Computed values

## α-cristobalite SiO2(101) with 4.9 Q³ silanols/nm², C atom (in C4H9AlO; bonded to 3 H and C; one of 2 alike) of the adsorbed product of the step O-AlMe(OiPr)* + H → O-AlMe(OCMe2)* + H2 (earlier: AlMe2(OiPr) monomer binds at O-H and loses Me as CH4), coverage 0.61 × 10¹⁴ cm⁻²
r²SCAN on r²SCAN+rVV10 geometries results
remark: the product may have lower forms
Bader charge of C (ground state): 0.01 e
Bader charge of C (with the core hole, counting its charge): -1.12 e
adsorbate's gain of Bader electrons with the core hole (which overstates the charge transfer): 0.06